DFT results

| Compound | Symmetry | Theory | Result |
|---|---|---|---|
| C₈H₂₀Cu₃N₂O₁₄P₄ | No. 2 | HSE06 | theoretical min. direct gap 4.11 eV |
| Ti2CBi | P63/mmc | r2SCAN | 450 nm reflectance 44 %; 550 nm reflectance 50 %; 633 nm reflectance 56 %; 650 nm reflectance 56 % |